Calculated properties

Ag2BiSb (Pmma, No. 51), superlattice period 1 + 1
functional: DFT-PBEsol
volume: 22.9 Å³/atom

Li2MnCl4 (Cmmm)
functional: DFT-PBEsol
remark: doubtful
hole mass (harmonic mean over directions): 1.946 m_e

V2IrRh (Cmmm, No. 65), superlattice period 2 + 2
functional: vdW-DF-cx
calculated band gap: 0.00 eV

V2RuPt (Pmmm), 1 + 1 superlattice
functional: DFT-PBEsol
elastic Debye temperature: 362.0 K

Pb3Se2I2 (C2/m, No. 12)
functional: PET-MAD-S 1.6 (machine-learned potential)
volume: 37.8 Å³/atom

ScTaN2 (R3m)
functional: PET-MAD-S 1.6 (machine-learned potential)
volume: 10.9 Å³/atom

BaCo2GaAs (Cmme, No. 67), superlattice period 2 + 2
functional: DFT-PBEsol
volume: 19.1 Å³/atom

Sr2CeZrN4 (P2/m, No. 10), superlattice period 1 + 1
functional: DFT-HSE06
volume: 15.6 Å³/atom

Pt2B (P4/mmm)
functional: DFT (LDA)
calculated band gap: 0.00 eV

SrAsH (R3m, No. 160)
functional: r²SCANh
calculated band gap: 1.47 eV

MoPt2 (Immm, No. 71)
functional: PET-MAD-S 1.6 (machine-learned potential)
energy of formation: -0.38 eV/atom

Ba3PtPd4Au4 (P2, No. 3), superlattice period 2 + 2
functional: DFT-r2SCAN
density of states within about 0.4 eV of the Fermi level: 0.292 states/eV per atom